Calculated properties

DFT (PBEsol) predicts that PrBi₂O₄I in P4/mmm (-1% uniaxial strain along [100]) has a mean density of states in a window of roughly ±0.2 eV centred on E_F of 1.046 states/eV per atom, a spin polarization near the Fermi level of 97.02 %, a maximum atom-resolved spin moment of 1.795 Bohr magnetons, a ΔE vs. the undeformed cell of 0.626 meV atom⁻¹ and a σ (uniaxial, tension positive) of -1.117 GPa.
MS2 predicts that NaFeAs in P4/nmm (+1.2% biaxial strain in the (001) plane) has a mean density of states in a window of roughly ±0.2 eV centred on E_F of 0.461 states/eV per atom.
RPBE gives Al2Cu in P-3m1 (+2.4% biaxial strain in the (0001) plane) a mean density of states in a window of roughly ±0.2 eV centred on E_F of 0.246 states/eV per atom.
DFT (r2SCAN) gives AuGaTe₂ in R3̄m a mean density of states in a window of roughly ±0.2 eV centred on E_F of 0.504 states/eV per atom and a Fermi velocity averaged over the Fermi surface of 8.248 10⁵ m/s.
DFT (PBE) gives BaSrNb₂O₆ in P4/mmm (remark: doubtful) a mean density of states in a window of roughly ±0.2 eV centred on E_F of 0.246 states/eV per atom.
DFT (PBE) gives MnTe in P63/mmc (remark: doubtful) a mean density of states in a window of roughly ±0.2 eV centred on E_F of 0.358 states/eV per atom.
DFT (PBE) gives Ru3Ni in Pmmm (+2% biaxial strain in the (001) plane) a mean density of states in a window of roughly ±0.2 eV centred on E_F of 1.222 states/eV per atom, a Fermi velocity averaged over the Fermi surface of 3.744 10⁵ m/s, a ΔE vs. the undeformed cell of 17.68 meV atom⁻¹ and an average of the two in-plane principal stresses (tension taken as positive) of 10.31 GPa.
DFT (PBE) gives SrZrNi₄Si₄ in P4mm a mean density of states in a window of roughly ±0.2 eV centred on E_F of 0.600 states/eV per atom.
DFT (PBEsol) gives Hf3TiAlSi3 in Pm a mean density of states in a window of roughly ±0.2 eV centred on E_F of 0.415 states/eV per atom.
DFT (PBE) gives TlGaBi₂ in P4/mmm (at 6 GPa) (remark: doubtful) a mean density of states in a window of roughly ±0.2 eV centred on E_F of 0.402 states/eV per atom.
RPBE gives SrGaAl₂Si in P3̄m1 (-1% uniaxial strain along [1-100]) a mean density of states in a window of roughly ±0.2 eV centred on E_F of 0.294 states/eV per atom.
RPBE predicts that CuPt-ordered InGaSb2 in R3m (remark: doubtful) has a mean density of states in a window of roughly ±0.2 eV centred on E_F of 0.013 states/eV per atom.
DFT (LDA) gives Pt5CdAs in P4/mmm (on the lattice of Pt5InAs) a mean density of states in a window of roughly ±0.2 eV centred on E_F of 0.517 states/eV per atom.
DFT (LDA) predicts that HfMoN₂ in P4/mmm has a mean density of states in a window of roughly ±0.2 eV centred on E_F of 0.646 states/eV per atom and a Fermi velocity averaged over the Fermi surface of 4.973 10⁵ m/s.
DFT (PBEsol) gives HgCuO in Cmme a mean density of states in a window of roughly ±0.2 eV centred on E_F of 0.370 states/eV per atom.
DFT (PBEsol) predicts that HfAg in P4/nmm has a mean density of states in a window of roughly ±0.2 eV centred on E_F of 0.521 states/eV per atom and a Fermi velocity averaged over the Fermi surface of 4.785 10⁵ m/s.
DFT (PBEsol) gives VNbAl₆ in C2/m (at 8 GPa) (remark: doubtful) a mean density of states in a window of roughly ±0.2 eV centred on E_F of 0.156 states/eV per atom.
DFT (PBEsol) gives Ba₂CaWSe₆ in I4/m (remark: doubtful) a mean density of states in a window of roughly ±0.2 eV centred on E_F of 0.191 states/eV per atom.
WC predicts that RuNiGe4 in R-3m has a mean density of states in a window of roughly ±0.2 eV centred on E_F of 0.491 states/eV per atom.
DFT (PBE) predicts that HfTiGe2 in Pmma (-1.2% uniaxial strain along [001]) has a mean density of states in a window of roughly ±0.2 eV centred on E_F of 0.490 states/eV per atom.
vdW-DF-cx gives LaInN₂ in P4/mmm a mean density of states in a window of roughly ±0.2 eV centred on E_F of 0.352 states/eV per atom and a Fermi velocity averaged over the Fermi surface of 3.000 10⁵ m/s.
DFT (PBE) gives CaMnFeP₂ in I4̄m2 (on the lattice of CaMnFeAs2) a mean density of states in a window of roughly ±0.2 eV centred on E_F of 0.858 states/eV per atom, a spin polarization near the Fermi level of -47.69 % and a maximum atom-resolved spin moment of 1.034 Bohr magnetons.
DFT (PBEsol) gives VSi₄C₄Sn in P3m1 a mean density of states in a window of roughly ±0.2 eV centred on E_F of 0.345 states/eV per atom, a spin polarization near the Fermi level of 1.11 % and a maximum atom-resolved spin moment of 1.616 Bohr magnetons.
r²SCAN+rVV10 predicts that ScGaAs2 in R-3m has a mean density of states in a window of roughly ±0.2 eV centred on E_F of 0.341 states/eV per atom and a Fermi velocity averaged over the Fermi surface of 5.097 10⁵ m/s.
optB88-vdW predicts that a 2D sheet of NbMoTe₄ has a mean density of states in a window of roughly ±0.2 eV centred on E_F of 0.717 states/eV per atom.
rev-vdW-DF2 gives LiIr in P6̄m2 (+6.75% shear strain between [0001] and [11-20]) a mean density of states in a window of roughly ±0.2 eV centred on E_F of 0.654 states/eV per atom, a ΔE vs. the undeformed cell of 4.880 meV atom⁻¹ and a shear stress of 1.689 GPa.
RPBE gives BaBiO3 in Pm-3m a mean density of states in a window of roughly ±0.2 eV centred on E_F of 0.174 states/eV per atom.
DFT (PBEsol) gives GdYTe₂ in P6̄m2 (remark: doubtful) a mean density of states in a window of roughly ±0.2 eV centred on E_F of 1.045 states/eV per atom and a spin polarization near the Fermi level of -34.51 %.
DFT (PBE) gives Pd₃Ni₃Mn₂N₂ in P4mm (on the lattice of Pd3Ni3Zn2N2) a mean density of states in a window of roughly ±0.2 eV centred on E_F of 0.656 states/eV per atom, a spin polarization near the Fermi level of -42.23 % and a maximum atom-resolved spin moment of 4.177 Bohr magnetons.
DFT (r2SCAN) predicts that Cu in Fm-3m has a mean density of states in a window of roughly ±0.2 eV centred on E_F of 0.283 states/eV per atom, a Fermi velocity averaged over the Fermi surface of 11.51 10⁵ m/s, a Voigt–Reuss–Hill shear modulus of 56.95 GPa, a Hill-averaged Young's modulus of 152.8 GPa, an elastic constant C11 of 198.0 GPa and an elastic constant C12 of 141.9 GPa. In the lab, it shows a shear modulus of 46.4 GPa (fcc), a Young's modulus of 130 GPa (fcc), a C11 of 170 GPa (fcc) and a C12 of 123 GPa (fcc, single crystal, 298 K).
DFT (r2SCAN) gives HfZr₂Nb₂N₅ in R3m (+0.8% biaxial strain in the (0001) plane) a mean density of states in a window of roughly ±0.2 eV centred on E_F of 0.345 states/eV per atom, a ΔE vs. the undeformed cell of 1.908 meV atom⁻¹ and an average of the two in-plane principal stresses (tension taken as positive) of 3.151 GPa.
DFT (LDA) predicts that Ag₃CuCo₂Sn₂ in Pm (on the lattice of Ag3CuPd2Sn2) has a mean density of states in a window of roughly ±0.2 eV centred on E_F of 0.786 states/eV per atom, a spin polarization near the Fermi level of -29.02 % and a maximum atom-resolved spin moment of 0.802 Bohr magnetons.